Calculated properties

Q: What does LDA give for Sn-substituted Pca2₁ Hf0.5Zr0.5O2, 6.25% of cation sites (epitaxially strained to the (001) plane of the polar phase at -2% biaxial strain, in its own lowest-energy orientation, single Hf15Zr15Sn2O64 SQS) (remark: not checked against measurements)?
A: The total energy relative to the ferroelectric orthorhombic (Pca2_1) film is -23.3 meV per formula unit.

Q: What does rev-vdW-DF2 give for the band of the Si-O stretch of O bonded to Hf and Si (mixed with the Hf-O stretch of O bonded to Hf and Si; one mode per cell) at the reacting site before the step Hf-O-H* + Ti(OMe)4 → Hf-O-Ti(OMe)3* + MeOH (earlier: HfCl4 binds at O-H and loses Cl as HCl, then H2O replaces the grafted group's Cl with OH, releasing HCl (three times)) on α-cristobalite SiO2(101) with 4.9 single silanols per nm² (1.6 nm² cell) (remark: not checked against measurements)?
A: The IR intensity per cell with the field normal to the surface is 350 km/mol.

Q: What does ωB97M-V/SMD//B3LYP-D4 give for the aqueous-phase hydrolysis of the Si-O linkage by water in the Si(OH)2F-OSi(OH)3 cluster representing SiO2 (4 additional explicit water molecules, pure water, associative pathway, not the lowest one found) (remark: this method missed its lab check)?
A: The Gibbs free energy barrier at 25 °C (largest rise from the reactants or any preceding minimum) is 53.8 kJ mol⁻¹.

Task: estimate the r2SCAN ΔSCF result for an O atom (neighbours Ga at 1.89 Å (which has 4 O), Ga at 1.97 Å (4 O), In at 2.20 Å (5 O); 1.97 Å from the defect) at an O vacancy (charge +2; the missing O was bonded to 1 In and 2 Ga; nearest metals Ga at 2.0 Å, In at 2.0 Å, Ga at 3.0 Å, Ga at 3.1 Å and Ga at 3.5 Å) in amorphous indium gallium zinc oxide with an atomic ratio of In:Ga:Zn = 2:3:1 (remark: not checked against measurements; a learned potential made the glass; without the cell's charged background, about 0.2 eV higher per unit of positive charge).
Answer: O 1s core-level binding energy shift relative to the O average in the defect-free film 0.66 eV

Q: What does HSE06 on r2SCAN geometries give for hexagonal ZnO (P63mc) with Pb substituting for 2.78% of the Zn atoms (1.2×10²¹ cm⁻³) (regularly spaced neutral dopants, constrained to the pristine r2SCAN cell, no SO coupling) (remark: not checked against measurements)?
A: The doped-to-undoped conduction band velocity ratio at the filling level for one electron per dopant, corrected for supercell band folding is 0.92, the retained spectral weight (unfolded conduction band, at the level for 1 electron/dopant) is 81 %, the relative Pb weight in conduction-band states at the one-electron-per-dopant filling level is 3.6 % and the replaced-atom character of the undoped conduction band at the energy corresponding to a filling of one electron per dopant is 1.3 %.

Task: estimate the harmonic transition-state theory on r2SCAN+rVV10//rev-vdW-DF2 result for the reaction CCCHC(O)CO* → CCCHC(C)O* + O* on Rh(100) (remark: the same calculation in rev-vdW-DF2 missed its lab check on barriers).
Answer: log10 of the forward rate constant in s⁻¹ at 200 °C 0.7, log10 of the forward rate constant in s⁻¹ at 300 °C 2.8, log10 of the forward rate constant in s⁻¹ at 400 °C 4.3 and common logarithm of the rate constant of the back reaction in s⁻¹ per site, at 300 °C and unit coverages 2.3

Task: estimate the r2SCAN result for Nb in Im-3m (in tension along [111], other stresses relaxed) (remark: not checked against measurements; approximate; only a few wavevectors were tested).
Answer: σ_true at first loss of stability (elastic instability) 25.9 GPa and tensile engineering strain at first instability 29.4 %

Q: What does rev-vdW-DF2 give for SiH2Cl2* ⟶ SiHCl2* + H* on a 6.3 nm⁻² Cl-precovered, Si-terminated PtSi(011) surface (b < a < c) (cell cross-section 1.58 nm^2) (remark: not checked against measurements; the surface itself rearranges)?
A: The reaction energy with each species adsorbed separately is 0.10 eV.

Task: estimate the r2SCAN+rVV10 result for the reaction Hf-O + HBr → Hf-Br + H-O of one molecule with one Hf-O bond in non-crystalline HfSiO4 (for one reaction site picked to give a low-energy transition state, where O joining 1 Si and 1 Hf at 109° is displaced from Hf bonded to 5 O, breaking a 1.99 Å bond) (remark: a learned potential made the glass).
Answer: calculated supercell bandgap at the Γ point prior to insertion of the molecule 4.79 eV and calculated zone-center band gap of the supercell with the intact molecule next to the reaction site 4.52 eV

Task: estimate the r2SCAN+rVV10 result for a Ge atom occupying a Sb lattice site (Ge_Sb) in Al4Sb3As in P-43m, no. 215 (atomically ordered alloy).
Answer: number of unpaired electrons per defect of charge 0 1, number of unpaired electrons per defect of charge -1 0.0 and μ_Ge in the PAW sphere at defect charge state q = 0 0.14 Bohr magnetons

Task: estimate the HSE06 result for the C–Ge complex (C_i–Ge_C) in diamond (carbon) (charge +1, spin 1/2, about C1 symmetry, nucleus: C with 3 C at 1.39 to 1.50 Å and 1 Ge at 1.82 Å, 2.13 Å from the atom with the most spin).
Answer: A_iso(¹³C) 82.0 MHz, anisotropic ¹³C HFC A_aniso (A∥ = A_iso + 2A_aniso) 9.85 MHz, Voronoi spin population of the atom 0.078 electrons, N_s↑ − N_s↓ in the atom's PAW sphere 0.012 electrons and N_p↑ − N_p↓ in the atom's PAW sphere 0.047 electrons

Q: What does DD-r2SCAN give for a Mg atom occupying a Sc lattice site (Mg_Sc) in cubic scandia (6-fold O-coordinated Sc site, mean distance 2.12 Å, total magnetic moment 2 μB for q = +1 and 1 μB for q = 0) (remark: the same atoms are lower as another defect; from an extrapolated curve; such barriers missed their lab check, and real ones can be far lower)?
A: The classical activation energy for hole capture at charge 0, from the CC diagram is 0.01 eV and the Marcus barrier for hole capture in charge state 0 is 0.02 eV.

Q: What does r2SCAN ΔSCF on r2SCAN+rVV10 geometries give for a surface Hf atom (bonded to 4 O and 2 F, and to O of the adsorbate; 1.0 Å below the adsorbate-free surface's top heavy atom) beside reacted hexafluoroacetylacetone (enol) (split into C5HF6O2 (on Hf) and H (on O)) on fluorinated monoclinic HfO2(001), with 7.6 bridging F per nm² (coverage 0.95 per nm²) (remark: its lab check passed, but had no case like this; one of several forms of this termination; the surface is metastable, as it has a lower form; other products may be lower; less sure for a transition metal in a compound)?
A: The ΔBE(Hf 4f7/2) vs. the substrate peak is 0.10 eV, the initial-state component of the Hf 4f7/2 binding energy shift with respect to the substrate line is -0.12 eV and the Hf 4f7/2 XPS shift due to final-state effects, measured from the substrate's own peak is 0.22 eV.

Task: estimate the LAK on r2SCAN geometries result for an O atom (bonded to 1 In and 2 Ga; 2.48 Å from the defect) at interstitial H (charge -1; as H on metal; nearest metals Ga at 1.5 Å, Ga at 2.6 Å, Ga at 2.7 Å, In at 2.8 Å and Ga at 3.1 Å) in amorphous In-Ga oxide (In:Ga = 1:5) (remark: such values missed their lab check; a learned potential made the glass; usually not the lowest form at this charge; includes a lasting rearrangement of the glass; the sign means little, as η is near 1).
Answer: oxygen-17 quadrupolar coupling C_Q 4.91 MHz

Task: estimate the CCSD(T)//ωB97X-D3(BJ) result for F atom elimination from WF2Cl4 upon gas-phase electron capture to leave the WFCl4⁻ anion (remark: not checked against measurements; some of this molecule's thresholds have a large triples correction).
Answer: minimum energy thermochemically required for the reaction at 0 K 0.60 eV

Q: What does HISS give for interstitial O in amorphous In-Ga-Zn oxide (In:Ga:Zn = 3:1:2) (at a site where it rests at charge 0 as a peroxide ion, with O bonded to Zn at 1.99 Å, In at 2.29 Å, In at 2.36 Å, and O bonded to In at 2.15 Å, In at 2.48 Å) (remark: a learned potential made the glass; not checked against measurements, and a related check on crystals missed; a single hole may be bound too weakly; one site in one model)?
A: The (0/1-) charge transition level below the CBM is 0.99 eV, the (1-/2-) charge transition level below the CBM is 1.79 eV, the (0/1-) charge transition level above the VBM is 2.12 eV and the (1-/2-) charge transition level above the VBM is 1.32 eV.

Task: estimate the r2SCAN molecular dynamics result for a recoiling B atom in BN in F-43m (bonded to 4 N, 184-atom cell at 0 K, kicked about 3° off [111], 3° from pointing at a bonded neighbour, on a line that passes 0.1 Å from the N atom 1.6 Å ahead) (remark: not checked against measurements).
Answer: stored energy E_stored of the relaxed displacement damage from a primary knock-on atom of 39.1 eV 14.63 eV and stored energy E_stored of the relaxed displacement damage from a primary knock-on atom of 42.8 eV 14.63 eV

Q: What does HSE06+rVV10 on r2SCAN+rVV10 geometries give for single Re atom on freestanding pristine monolayer 1T-PtS2 (remark: the same calculation in r2SCAN+rVV10 missed its lab check; may not be converged)?
A: The transition-state energy relative to the isolated atom, for passage through the sheet is -2.83 eV.

Q: What does RPBE give for V_O near an interface of the Al-doped HfO2/SiO2/Si(001) stack (0.8 Å into the amorphous SiO2 from interface 2, the first interface of SiO2 with HfO2, total charge 0, reaction: Si-Si + H2 → Si-H + H-Si) (remark: one path at one site in one model; may include a change elsewhere in the stack; not checked against measurements)?
A: The E_a (forward) is 2.66 eV, the activation energy for the reverse reaction, E_a,r is 2.48 eV and the E_FS − E_IS is 0.18 eV.

Q: What does RPBE//r2SCAN+rVV10 give for the removal of one surface atom as CO2(g) on H-terminated 4H-SiC(000-1) (one H per top C atom) after adsorption of 24.4 O per nm² (0.98 nm^2 surface supercell) (remark: not checked against measurements; a rebuilt layer, which a real surface needn't reach; an upper bound; on the hexagonally stacked one of this polytype's two terraces)?
A: The energy cost of removal at the easiest site found, with any ligands abstracted from the surface is 4.24 eV.

Q: What does LDA give for gadolinium-doped ZrO2 in the polar Pca2_1 phase, Gd on 12.5% of cation sites with compensating V_O on 3.12% of O sites (one Zr28Gd4O62 quasi-random supercell as a single-domain (001) film, equibiaxial strain of +2%, Voigt axes set with 1 on the long axis and 3 on the polarization vector counted from the fluorite structure) (remark: not checked against measurements; a more distorted form of the stress-free polar phase is lower)?
A: The elastic stiffness C44 is 69 GPa, the elastic stiffness C55 is 63 GPa and the elastic stiffness C66 is 88 GPa.

Q: What does DD-PBE0 on HSE06 geometries give for Mn on Si's site in Si2N2O in Cmc21 (charge 0, spin 3/2, about C1 symmetry, nucleus: Si with 1 O at 1.62 Å and 3 N at 1.72 to 1.73 Å, 3.13 Å from the atom with the most spin)?
A: The Voronoi spin population of the atom is 0.010 electrons.

Task: estimate the optB88-vdW on rev-vdW-DF2 geometries result for an ordered monolayer of the phosphonic acid C11H25O3P (R-PO(OH)2 → RPO3H* + H*, R = undecyl, H* on a surface anion) on bare rutile TiO2(110) (remark: not checked against measurements; sensitive to the slab's thickness; a small difference, which magnifies errors; at one density or more, protons moved, so the layer isn't quite the equation's product).
Answer: differential reaction energy per molecule from 2.61 to 3.49 molecules/nm² (negative = favorable) -3.1 eV

Q: What does HSE06 give for N on O's site next to Sc on Zr's site in monoclinic ZrO2 in P21/c (charge -1, spin 1/2, on the O site with 4 Zr at a mean 2.21 Å, about C1 symmetry, nucleus: O with 2 Zr at 2.05 to 2.13 Å and 1 Sc at 2.07 Å, 2.64 Å from the atom with the most spin) (remark: this charge is never the stable one)?
A: The isotropic hyperfine parameter a for ¹⁷O is -14.1 MHz, the ¹⁷O anisotropic hfi parameter (A∥ − a)/2 is -7.11 MHz, the quadrupolar coupling constant χ of oxygen-17 is 0.93 MHz, the quadrupole asymmetry parameter is 0.74, the Voronoi spin population of the atom is 0.041 electrons and the N_s↑ − N_s↓ in the atom's PAW sphere is 0.002 electrons.

Task: estimate the HSE06 (relaxed in HSE06) + transition-state theory with r2SCAN prefactors result for interstitial hydrogen in amorphous indium hafnium oxide (In:Hf = 5:1) (155-atom cell, configuration 4) (remark: a learned potential made the glass; the activation energy is too high, to judge by measurements on In-Ga-Zn oxides).
Answer: log10 diffusion coefficient (cm²/s) of the defect with charge +1 at T = 100 °C -18.6, log10 diffusion coefficient (cm²/s) of the defect with charge +1 at T = 200 °C -14.9, log10 diffusion coefficient (cm²/s) of the defect with charge +1 at T = 300 °C -12.5 and log10 diffusion coefficient (cm²/s) of the defect with charge +1 at T = 400 °C -10.8

Task: estimate the r2SCAN+rVV10 result for the etch step *RuCl + *Cl → RuCl2(g) (the Ru is an adatom, and takes Cl from the terrace) on RuAl(110) with 4.0 Cl per nm² on its terrace (1.00 nm² cell) (remark: not checked against measurements; its electronic state is in doubt; r2SCAN+rVV10's magnetism here may be an artefact; the open-shell product is less sure).
Answer: largest cumulative energy rise from any state to a later one on the reaction and desorption pathway 4.76 eV

Task: estimate the r2SCAN+rVV10//rev-vdW-DF2 result for the surface step ZrF2* + H* → ZrF* + HF* on ZrSi2(021) (Si termination, cell setting c < a < b) (remark: this method puts whole depositions too far uphill).
Answer: reaction energy with each species adsorbed separately 2.00 eV

Task: estimate the RPBE//rev-vdW-DF2 result for the reaction HCO* → CO* + H* on Si/Ti-terminated Ti5Si3(0001) (remark: the program warned about an electronic state).
Answer: activation energy (E_a) relative to the adsorbed reactant state 0.88 eV

Q: What does detailed balance with unit sticking on r2SCAN+rVV10//rev-vdW-DF2 give for surface-bound SiH2F2 on silicon-terminated Mo5Si3(110) (remark: the same calculation in rev-vdW-DF2 missed its lab check on binding energies)?
A: The log10 k_des (s⁻¹) at 200 °C is 2.3, the log10 k_des (s⁻¹) at 300 °C is 4.8 and the log10 k_des (s⁻¹) at 400 °C is 6.5.

Q: What does r2SCAN ΔSCF on HSE06 geometries give for an O atom (bonded to 1 Ga at 1.92 Å, 2 Zn at 2.09 to 2.12 Å and 1 In at 2.17 Å; 2.8 Å from the defect's centre; 4.4 Å into the amorphous InGaZnO4 from the interface) at an O vacancy (charge 0; 2.2 Å into the amorphous InGaZnO4 from the interface) in a stack of amorphous InGaZnO4 capped with amorphous SiO2 (remark: atoms' shifts narrowly missed their lab check; one small model of the interface)?
A: The O 1s core-level shift relative to the same atom in the defect-free structure is -0.12 eV.

Q: What does PBEsol with a finer k-mesh on r2SCAN+rVV10 geometries give for a RuAl(110)/Pca2_1-Hf0.5Zr0.5O2(001)/RuAl(110) heterostructure under short-circuit boundary conditions (8 cation planes thick, ordered alloy, CsCl-type RuAl strained to fit the film, abrupt single-domain model, polarization counted from cubic fluorite, with 1/2 H added for each outermost cation at its top interface) (remark: not checked against measurements)?
A: The energy difference between polarization states (up minus down) is 0.03 J m⁻².

Q: What does transition-state theory on r2SCAN+rVV10 give for the etch step CF4(g) → CF2 (on 1 O) + 2 F (each on 1 Al), with the surface's O-Al formed, and O-Al parted (CF4 breaking its C-F bond) on bare (0001) face of alpha-phase Al2O3 (1.37 nm^2 surface supercell) (remark: not checked against measurements)?
A: The log10 of the rate per vacant site in s⁻¹ for barrier crossing from the gas phase, 1 Torr and 25 °C is -19.8, the log10 of the rate per vacant site in s⁻¹ for barrier crossing from the gas phase, 1 Torr and 250 °C is -10.4, the log10 of the rate per vacant site in s⁻¹ for barrier crossing from the gas phase, 1 Torr and 600 °C is -5.2, the log10 of the rate constant (s⁻¹) from the adsorbed state at 25 °C is -16.1, the log10 of the rate constant (s⁻¹) from the adsorbed state at 250 °C is -3.9 and the log10 of the rate constant (s⁻¹) from the adsorbed state at 600 °C is 2.7.